DFT results

YTiO3F (space group C2/m) by DFT-r2SCAN -> net magnetic moment μ 0.00 μB/atom
ReZn (space group P-3m1) by DFT-r2SCAN -> net magnetic moment μ 0.00 μB/atom
RaPoO3 (space group R3c) by DFT-r2SCAN -> net magnetic moment μ 0.00 μB/atom
ilmenite NaSbO3 (space group R-3) by DFT-r2SCAN -> net magnetic moment μ 0.00 μB/atom
UO2(SO3) (space group P21/m) by r2SCAN+rVV10 -> net magnetic moment μ 0.00 μB/atom
CaAu (space group Pm-3m) by DFT-PBEsol -> net magnetic moment μ 0.00 μB/atom
LiAsP2O7 (space group P1) by DFT-r2SCAN -> net magnetic moment μ 0.00 μB/atom
AgRhS2 (space group C2/m) by DFT-r2SCAN -> net magnetic moment μ 0.00 μB/atom
rock-salt CaO (space group Fm-3m) by r2SCAN+rVV10 -> net magnetic moment μ 0.00 μB/atom
MgSbO2Cl (space group P21/m) by HSE06+D3 -> net magnetic moment μ 0.00 μB/atom
Li2MgZnGa2 (space group I41/amd) by DFT-r2SCAN -> net magnetic moment μ 0.00 μB/atom
Ra3Mg2Hg (space group P-3m1) by DFT-PBEsol -> net magnetic moment μ 0.00 μB/atom
K3PtH6 (space group I4/mmm) by DFT-r2SCAN -> net magnetic moment μ 0.00 μB/atom
BaCu4S3 (space group Cmcm) by r2SCAN+rVV10 -> net magnetic moment μ 0.00 μB/atom
NaTlBi2 (space group Fm-3m) by r2SCAN+rVV10 -> net magnetic moment μ 0.00 μB/atom
NaMgMnGe2 (space group P4/nmm) by DFT-r2SCAN -> net magnetic moment μ 0.00 μB/atom
NaInS2 (space group R-3m) by r2SCAN+rVV10 -> net magnetic moment μ 0.00 μB/atom
CsLaW2O8 (space group P4/nnc) by DFT-r2SCAN -> net magnetic moment μ 0.00 μB/atom
Li2CeBr2Cl4 (space group C2/m) by r2SCAN+rVV10 -> net magnetic moment μ 0.00 μB/atom
K2S3 (space group Cmc21) by DFT-PBEsol -> net magnetic moment μ 0.00 μB/atom
β-CdC2O4 by r2SCAN+D4 -> net magnetic moment μ 0.00 μB/atom
Zn3BeTe4 (space group P-43m) by r2SCAN+rVV10 -> net magnetic moment μ 0.00 μB/atom
LiSn(NH2)3 (space group P21/c) by r2SCAN+rVV10 -> net magnetic moment μ 0.00 μB/atom
Dy2MgO2Cl4 (space group R-3m) by r2SCAN+rVV10 (remark: 4f moments left out) -> net magnetic moment μ 0.00 μB/atom
HfZrGe (space group I4/mmm) by DFT-r2SCAN -> net magnetic moment μ 0.00 μB/atom
ScTcAl2 (space group Fm-3m) by DFT-r2SCAN -> net magnetic moment μ 0.00 μB/atom
Cs2AuNbS4 (space group P21/m) by r2SCAN+rVV10 -> net magnetic moment μ 0.00 μB/atom
Ca2OF2 (space group P-3m1) by DFT-r2SCAN -> net magnetic moment μ 0.00 μB/atom
SbI (space group Pnma) by vdW-DF-cx -> net magnetic moment μ 0.00 μB/atom
CsTaS3 (space group P63mc) by DFT-r2SCAN -> net magnetic moment μ 0.00 μB/atom
Li2ZnCl4 (space group I-42m) by r2SCAN+rVV10 -> net magnetic moment μ 0.00 μB/atom
BaCa2Au4 (space group Immm) by DFT-r2SCAN -> net magnetic moment μ 0.00 μB/atom